Simulation summary

Calculations on LaRhSi<sub>2</sub> (space group R-3m, rhombohedral) with DFT (r2SCAN) yield a states at the Fermi level per eV per atom of its element (La 5d) of 0.48, a states at the Fermi level per eV per atom of its element (La 4f) of 0.081, a states at the Fermi level per eV per atom of its element (Rh 4d) of 0.34 and a states at the Fermi level per eV per atom of its element (Si 3p) of 0.28.